{"compound": "monoclinic La₃AuTe₂", "space_group": "C2/m", "method": "r2SCAN+rVV10", "elastic tensor component C11 [GPa]": 83.3, "elastic tensor component C12 [GPa]": 45.0, "elastic tensor component C13 [GPa]": 48.1, "elastic tensor component C22 [GPa]": 79.9, "elastic tensor component C23 [GPa]": 47.2, "elastic tensor component C33 [GPa]": 81.4}